First-principles data

the product complex of the gas-phase reaction MoH2Cp2 + SiH(NH2)3 → MoH3Cp + Si(NH2)3(cyclo[CHCHCHCHCH]) (singlet; second reactant: a molecular model of a hydride on nitride; surface modeled: silicon nitride) was studied in ωB97X-D3(BJ), where its length of the Mo–C bond that is cleaved in the reaction equals 2.23 Å, its Mo-C Mayer bond order (bond broken by the reaction) equals 2.52, its length of the Si–H bond that is cleaved in the reaction equals 2.64 Å, its Si-H Mayer bond order (bond broken by the reaction) equals 0.00, its r(Mo–H) for the bond made in the reaction equals 1.66 Å and its molybdenum-hydrogen bond order from Mayer analysis for the bond that the reaction forms equals 0.84.

the gas-phase formation of Mo(CH2CHCH2)3(CH3O) and CH3CHCH2 from Mo(CH2CHCH2)4 and CH3OH by protonolysis was studied in ωB97X-D3(BJ), where its bond length r(Mo–C) (reactant 1, reacting bond) equals 2.29 Å, its MBO(Mo–C) for the reacting bond in the first reactant equals 1.93, its Hirshfeld charge of Mo in the first reactant equals 0.48 e, its d(H–O) of the reacting bond in the second reactant equals 0.96 Å and its H–O Mayer bond order in the second reactant (reacting bond) equals 0.98.

Within ωB97X-D3(BJ), the gas-phase ligand-exchange reaction Mo(CH2CHCH2)4 + AlCl3 → Mo(CH2CHCH2)3Cl + Al(CH2CHCH2)Cl2 is found to have a bond length r(Mo–C) (reactant 1, reacting bond) of 2.29 Å, a MBO(Mo–C) for the reacting bond in the first reactant of 1.93, a Hirshfeld charge of Mo in the first reactant of 0.48 e, a d(Al–Cl) of the reacting bond in the second reactant of 2.07 Å, an Al–Cl Mayer bond order in the second reactant (reacting bond) of 1.27 and a q_Hirshfeld(Al) in reactant 2 of 0.54 e.